First-principles data

1. hexagonal Ca3Ag3AsP2 in P-62c: DFT (PBEsol) calculated band-gap energy 0.00 eV